DFT results

According to r²SCAN+U, MnPdF4 (Cmmm, #65) has a formation enthalpy of -2.16 eV atom⁻¹.

According to a fit to the RPA's screening (on r²SCAN's bands), Hg2CdS3 (C2) has a range-separation parameter of 1.26 Å⁻¹.

At the r²SCAN+U level, Ni3HfB2O8 (P21/c) shows a calculated density of 6.26 g cm⁻³ and a ΔE vs. competing phases of 85 meV atom⁻¹.

According to GGA-PBE, IrPb (P6_3/mmc, #194) has a formation enthalpy of 0.29 eV atom⁻¹.

According to HSE, AlSbI6 (C2/c, #15) has a calculated electronic band gap of 2.69 eV.

At the r²SCAN level, K2Se2S (Cmc2_1, #36) (no spin) shows a calculated min. direct gap of 1.35 eV.

At the r²SCAN level, Li2ZnWO5 (P4/nmm, #129) shows a shear modulus G of 34.1 GPa and an E of 90 GPa.

At the r²SCAN+U level, Sr3Fe4CrO12 (C2, #5) shows a calculated density of 4.14 g cm⁻³ and a ΔE vs. competing phases of 27 meV atom⁻¹.